Q: What does HSE06 give for the Zn–Te complex (ZnGa–TeSb) in zinc-blende GaSb?
A: The complex binding energy for Te_Sb^+ + Zn_Ga^- -> (Te_Sb–Zn_Ga)^0 (positive means attraction) is 0.43 eV.

Task: estimate the r2SCAN result for C on O's site next to Zr on Hf's site in monoclinic HfO2 [P21/c].
Answer: metastable (5+/4+) level relative to the valence band maximum 0.60 eV, metastable (3+/2+) level relative to the valence band maximum 2.08 eV, metastable (2+/+) level relative to the valence band maximum 1.97 eV, metastable (+/0) level relative to the valence band maximum 2.38 eV, metastable acceptor ionization energy (0/-) 1.97 eV and metastable (-/2-) level relative to the valence band maximum 2.22 eV

Q: What does r2SCAN with HSE06 band edges give for a Cs vacancy (VCs) in CsLiCN2 [#13] (at the chemical potential limit most favorable to the defect) (remark: further charges may be stable)?
A: The formation energy (EF = Eg/2) is 0.55 eV.

Q: What does HSE06 give for an ordered Mg0.5Hg0.5S(10-1) slab [#8] (top layer MgHgS2, then MgHgS, from the bulk band edges)?
A: The E_vac − E_CBM is 4.58 eV.

Q: What does HSE06 give for the Zn–Nb complex (ZnSn–NbSn) in rutile SnO2 [#136] (remark: shallow levels aren't counted)?
A: The most positive stable charge state is 1 e and the lowest charge at which the defect is stable is -1 e.

Task: estimate the HSE06 result for an Al3O3N(100) slab [#62] (top layer a half layer of AlON, then Al2O2, AlON and Al2O2, from the bulk band edges).
Answer: E_vac − E_CBM 2.08 eV

Q: What does r2SCAN with HSE06 band edges give for a Zr atom occupying a Lu lattice site (ZrLu) in strontium lutetium copper sulfide SrLuCuS3 [#63] (remark: further charges may be stable)?
A: The ZPL energy for hole capture by the 0 charge state is 1.64 eV, the lattice reorganization energy λ (h⁺ capture, initial q = 0) is 0.37 eV, the average phonon energy for hole capture in charge state 0 is 29 meV, the lower-bound estimate of the Huang–Rhys parameter S for hole trapping in charge state 0 is 12.9, the classical barrier for nonradiative hole capture in charge state 0 is 1.08 eV and the Eem (radiative h⁺ capture, initial charge 0) is 1.27 eV.

Task: estimate the r2SCAN result for a (100) slab of nickel zinc germanide Ni2Zn3Ge [#227] (top layer a half layer of Zn, then Zn).
Answer: γ_surf 1.29 J m-2

Task: estimate the r2SCAN result for a ScB2C2(100) slab [#55] (top layer C, then C, ScB and B).
Answer: WF 4.51 eV

Q: What does HSE06 give for a N atom occupying a Te lattice site (NTe) in tetradymite-type Sb2Te2Se?
A: The acceptor ionization energy (0/-) is 0.00 eV and the (0/-) level's depth below the conduction band minimum is 0.35 eV.

Task: estimate the r2SCAN with HSE06 band edges result for a Te vacancy (VTe) in IrSbTe [#198] (remark: further charges may be stable).
Answer: number of unpaired electrons in the +2 charge state 0.00, number of unpaired electrons in the +1 charge state 1 and number of unpaired electrons in the 0 charge state 0.00

Q: What does r2SCAN with HSE06 band edges give for a La atom occupying a Sr lattice site (LaSr) in SrCuSeF [#129] (at the chemical potential limit most favorable to the defect) (remark: further charges may be stable)?
A: The formation energy in the +1 charge state with the Fermi level at the valence band maximum is -0.31 eV.

Task: estimate the r2SCAN result for the (001) surface of Ba3In4Sn4 [Immm] (ending in Sn over 2 In).
Answer: WF 4.36 eV

Task: estimate the r2SCAN+rVV10 with HSE06 band edges result for antisite Se on the Hg sublattice (SeHg) in mercury zinc selenide HgZn2Se3 [#9] (at the chemical potential limit most favorable to the defect) (remark: further charges may be stable).
Answer: formation energy (EF = Eg/2) 1.63 eV

Task: estimate the r2SCAN result for W2O3(PO4)2 [Pnma].
Answer: volume 13.2 Å^3/atom

Task: estimate the r2SCAN+rVV10 result for a Ca8Sb5Te(101) slab [#82] (top layer Sb, then Ca and Sb).
Answer: WF 4.58 eV

Q: What does r2SCAN give for an intermetallic LaFe2Al8(010) slab [#55] (top layer Al, then LaAl, Al, Al, Al, Fe, Fe, Al and 3 Al)?
A: The direction-averaged surface stress (tensile positive) is 0.6 N/m.

Task: estimate the r2SCAN with HSE06 band edges result for Cl on S's site in Cd4BeS5 [I-4] (site 2c at 0 0.5 0.25, in the growth that favours it most).
Answer: formation energy in the +1 charge state with the Fermi level at the valence band maximum -1.46 eV, formation energy in the 0 charge state with the Fermi level at the valence band maximum 1.10 eV and formation energy in the -1 charge state with the Fermi level at the valence band maximum 4.23 eV

Task: estimate the r2SCAN with HSE06 band edges result for a Pb atom occupying a Bi lattice site (PbBi) in BiBO3 [#14].
Answer: (+/0) level relative to the valence band maximum 0.76 eV, donor ionization energy (+/0) 3.67 eV, acceptor ionization energy (0/-) 0.85 eV and (0/-) level's depth below the conduction band minimum 3.58 eV

Task: estimate the r2SCAN+rVV10 with HSE06 band edges result for interstitial H (H_i) in hexagonal antiperovskite Ba3SbN [#194] (at the chemical potential limit most favorable to the defect).
Answer: formation energy in the +1 charge state with the Fermi level at the valence band maximum -0.47 eV and formation energy in the -1 charge state with the Fermi level at the valence band maximum 1.99 eV

Q: What does r2SCAN give for a chemically disordered alloy of ZnGe0.75Si0.25As2 [#122]?
A: The heat of mixing is 0.8 meV/atom, the interaction parameter of mixing Ω_mix is 0.016 eV per shared site, the theoretical density is 5.16 g/cm³ and the excess volume relative to Vegard's law is 0.0 %.

Task: estimate the r2SCAN with HSE06 band edges result for antisite Cu on the Ti sublattice (CuTi) in copper titanium telluride Cu2TiTe3 [#12] (at the chemical potential limit most favorable to the defect) (remark: further charges may be stable).
Answer: formation energy (EF = Eg/2) 0.86 eV

Q: What does r2SCAN with HSE06 band edges give for a vanadium atom occupying a Ta lattice site in calcium tantalum oxide Ca4Ta2O9 [#14] (4e (0.17, 0.51, 0.34)) (remark: further charges may be stable)?
A: The ZPL energy for hole capture by the -1 charge state is 3.35 eV, the lattice reorganization energy λ (h⁺ capture, initial q = -1) is 0.97 eV, the average phonon energy for hole capture in charge state -1 is 77 meV, the lower-bound estimate of the Huang–Rhys parameter S for hole trapping in charge state -1 is 12.7, the classical barrier for nonradiative hole capture in charge state -1 is 1.45 eV and the Eem (radiative h⁺ capture, initial charge -1) is 2.37 eV.

Task: estimate the r2SCAN+rVV10 result for the bismuth magnesium sulfide Bi2MgS4 [#166].
Answer: energy cost of exfoliation per unit area (ΔE_exf) 17.2 meV/Å^2, exfoliation energy 33 meV/atom and monolayer ionization potential 6.43 eV